Computed values

When N on O's site next to N on O's site in monoclinic ZrO2 [P21/c] (charge +2, spin 1, on the O site with 3 Zr at a mean 2.09 Å and the O site with 3 Zr at a mean 2.09 Å, about C1 symmetry, nucleus: Zr with 6 O at 2.03 to 2.31 Å and 1 N at 2.35 Å, 3.13 Å from the atom with the most spin) is calculated with DFT-HSE06 (remark: the ground state is unsure), the quadrupole coupling eQVzz/h of ⁹¹Zr is -30.1 MHz, the field-gradient asymmetry η is 0.88, the net spin on the atom (in its Voronoi cell) is 0.051 electrons, the net s spin on the atom (in its PAW sphere) is 0.009 electrons, the net p spin on the atom (in its PAW sphere) is 0.004 electrons and the net d spin on the atom (in its PAW sphere) is 0.030 electrons.
We ran DFT-HSE06 on C on O's site next to Mg on Hf's site in HfZrO4 [Pc] (polar orthorhombic phase, Hf and Zr in alternate (001) planes, charge -1, spin 1/2, on the O site with 2 Hf and 1 Zr at a mean 2.11 Å, about C1 symmetry, nucleus: Zr with 6 O at 2.06 to 2.44 Å and 1 C at 2.31 Å, 2.31 Å from the atom with the most spin) and found that its quadrupole coupling eQVzz/h of ⁹¹Zr is 34.8 MHz, its field-gradient asymmetry η is 0.75, its net spin on the atom (in its Voronoi cell) is 0.039 electrons, its net s spin on the atom (in its PAW sphere) is 0.008 electrons, its net p spin on the atom (in its PAW sphere) is 0.002 electrons and its net d spin on the atom (in its PAW sphere) is 0.022 electrons.